Computed values

La2Pt2H (No. 38), no spin; r2SCAN meta-GGA; mass per unit volume: 10.80 g/cm3; cohesive energy: 5.36 eV atom⁻¹; DOS(E_F): 0.395 per eV per atom